Simulation summary

Calculations on tetragonal barium manganese copper arsenide BaMnCuAs₂ (P4/nmm) with DFT-r2SCAN yield a density of 6.07 g/cm³, an energy above competing phases of 12 meV/atom, a cohesive energy of 3.78 eV/atom and a states at Fermi level of 0.29 per eV per atom.

Calculations on monoclinic CoNaGeO₄ (P2/m) with DFT-r2SCAN yield a calculated least direct gap of 2.01 eV.